Compound  Symmetry  System  Theory  Electric quadrupole interaction constant eQV_zz/h of O-17 [MHz]  Spin-up minus spin-down electron count in the atom's Voronoi cell [electrons]
wurtzite zinc monoxide  -  In–vacancy defect pair (In_Zn–V_Zn), charge +1, spin 1, about Cs symmetry, nucleus: O with 3 Zn at 2.00 to 2.02 Å, with the most spin, mean of 2 alike  r²SCAN on HSE06 geometries  -7.04  0.584
Si2N2O  Cmc21  vacancy of N, charge -2, spin 1/2, about C1 symmetry, nucleus: O with 2 Si at 1.61 to 1.68 Å, 3.44 Å from the atom with the most spin  r²SCAN on HSE06 geometries  -4.24  0.018